Simulation summary

Ti<sub>5</sub>AlPb<sub>2</sub>(1 0 1) (space group I4/mcm), 9.3 Å film by HISS → E<sub>vac</sub> − E<sub>F</sub> 3.90 eV